At the r2SCAN+rVV10 level, a 2D sheet of Se1 Te1 W1 (space group P6$_3$mc, hexagonal) (1L) (remark: doubtful) shows an ionization potential of 4.73 eV.
At the DFT (PBEsol) level, the (110) surface of CsTlClI (space group P4mm) (3.5 Å film) shows an ionization potential of 4.84 eV.
At the r2SCAN meta-GGA level, the (100) ordered AgAl$_{0.5}$Ga$_{0.5}$AsI surface (space group C2, monoclinic) (film thickness 15.3 Å) shows an ionization potential of 5.02 eV.
According to DFT (PBE), the (10-10) Li3 N1 surface (space group P6/mmm, hexagonal) (film thickness 12.5 Å) has an ionization potential of 2.75 eV.
At the HSE06@PBE level, the (11-20) As1 Ga3 P2 surface (space group P3m1, trigonal) (film thickness 5.8 Å) shows an ionization potential of 5.63 eV.
According to HSE06 hybrid DFT, the (0001) Bi1 Li3 surface (space group P6$_3$/mmc, hexagonal) (film thickness 8.5 Å) has an ionization potential of 3.30 eV. As measured, Bi1 Li3 (Fm-3m) has an ionisation energy of 3.6 eV (photoemissive threshold).
According to DFT (PBEsol), the (11-20) CuPt-ordered In$_{0.5}$Ga$_{0.5}$P surface (film thickness 7.9 Å) has an ionization potential of 5.06 eV.
At the DFT-LDA level, a 2D sheet of ordered GeS$_{0.5}$Se$_{0.25}$Te$_{0.25}$ (space group Cm, monoclinic) (1L) (remark: doubtful) shows an ionization potential of 5.04 eV.